According to r2SCAN, ZrRuSi (#189) has a calculated VBM–CBM gap of 0.0 eV. Experiment gives it a band gap of 0 eV (Fe2P type, a metal, no gap).